Compound & Space group & System & Theory & Remark & ²⁹Si principal hyperfine coupling constant (smallest in magnitude) [MHz] & Intermediate-magnitude principal value of the ²⁹Si hyperfine tensor [MHz] & ²⁹Si principal hyperfine coupling constant of largest magnitude [MHz] \\
\hline
diamond cubic Si & Fd-3m & Al on Si's site next to Ga on Si's site, charge -1, spin 1/2, about C3v symmetry, nucleus: Si with 3 Si at 2.34 to 2.35 Å and 1 Al at 2.41 Å, 4.04 Å from the atom with the most spin, mean of 3 alike & HSE06 & the isotropic part lacks core polarization & -6.65 & -7.29 & -15.1 \\